First-principles data

InGaNAs (P3m1), (11-20) surface, 5.6 Å film by GGA-PBEsol → electron affinity 4.70 eV